{"compound": "Ni(acac)2 adsorbed on Ni/Si-terminated NiSi(111) precovered with 5.2 Cl per nm²", "system": "1.54 nm² cell, acac: acetylacetonate", "method": "rev-vdW-DF2", "remark": "the layer rearranges into a higher form than its reference, and a lower one may exist; the search may have missed a lower arrangement of the layer", "minimum bond length from adsorbed-species carbon to surface silicon [Å]": 1.96, "minimum bond length from adsorbed-species oxygen to surface silicon [Å]": 1.78, "minimum bond length from adsorbed-species carbon to surface nickel [Å]": 2.23, "max. C-C bond length (adsorbate) [Å]": 1.52, "longest intra-adsorbate Ni-O bond length [Å]": 1.94, "longest intra-adsorbate C-O bond length [Å]": 1.46}